First-principles data

NiSi2 (Fm-3m), uniaxial strain ε = +2.4% along [001] by DFT (PBE) -> theoretical Eg 0.00 eV
Al4Te2SeS (P3m1), +3% biaxial strain in the (0001) plane by GW (G₀W₀@PBEsol) -> theoretical Eg 1.31 eV
Sr4Bi2O (I4/mmm) by r2SCANh -> theoretical Eg 1.73 eV
TiSi5N8 (F-43m) by hybrid DFT (HSE06) -> theoretical Eg 4.62 eV
SiV2MoO10, atomically thin sheet by DFT (PBEsol) -> theoretical Eg 1.98 eV
2H-ZnS, uniaxial strain ε = -3% along [11-20] by DFT (PBE) -> theoretical Eg 2.18 eV [lab value: unstrained ZnS (2H, P63mc): band gap = 3.91 eV (2 K, gap at Gamma)]
rock-salt InN (Fm-3m) by DFT (PBE) (remark: doubtful: the gap is so narrow that the bands may be crossed or inverted) -> theoretical Eg 0.09 eV [lab value: InN (phase not stated): band gap = 0.7 eV (approximate, revised value)]
TiZrSi2 (Pmc21) by DFT (PBEsol) -> theoretical Eg 0.00 eV
KH2N (I-4), at 2 GPa by HSE06@PBE -> theoretical Eg 3.24 eV
wurtzite GaN (P63mc) by revPBE -> theoretical Eg 1.74 eV [lab value: band gap = 3.4 eV (bulk)]
HfZrO4 (P-4m2) by HSE06@PBE -> theoretical Eg 6.28 eV
CdTe (P6422), uniaxial strain ε = +1% along [0001] by HSE06@PBE (remark: doubtful: the step to a band edge, which was taken from another method's bands, may not hold here) -> theoretical Eg 0.82 eV [lab value: unstrained CdTe (phase not stated): band gap = 1.44 eV (298 K, one of two phases listed, phase not identified)]
Li8HfO6 (R-3), pressurized to 3 GPa by HSE06@PBE -> theoretical Eg 7.39 eV
Pb3SeTe2 (P-3m1), pressurized to 1 GPa by hybrid DFT (HSE06) -> theoretical Eg 1.04 eV
Ga5P2As2Sb (R3m), +1.5% biaxial strain in the (0001) plane by optB88-vdW -> theoretical Eg 0.00 eV
Cd3Hg2S2Te3 (Cm), under biaxial strain of -3% in the (001) plane by DFT (LDA) -> theoretical Eg 0.00 eV